DFT results

the gas-phase abstraction TaH3Cp2 + Br → TaH2Cp2 + HBr by ωB97X-D3(BJ) -> Ta Hirshfeld charge (first product) 0.26 e, newly formed Br–H bond distance in product 2 1.42 Å, BO_Mayer(Br–H) of the new bond in product 2 0.99, charge on the bromine centre in the second product by Hirshfeld partitioning -0.10 e
gas-phase reaction between Ta(CH3O)5 and OH yielding Ta(CH3O)4(HCHO) and H2O by abstraction by ωB97X-D3(BJ) -> Ta Hirshfeld charge (first product) 0.88 e, newly formed O–H bond distance in product 2 0.96 Å, BO_Mayer(O–H) of the new bond in product 2 1.00, charge on the oxygen centre in the second product by Hirshfeld partitioning -0.33 e
gas-phase abstraction from Ta(CH3O)5 by atomic oxygen to form Ta(CH3O)4(HCHO) and OH by ωB97X-D3(BJ) -> Ta Hirshfeld charge (first product) 0.88 e, newly formed O–H bond distance in product 2 0.98 Å, BO_Mayer(O–H) of the new bond in product 2 0.99, charge on the oxygen centre in the second product by Hirshfeld partitioning -0.17 e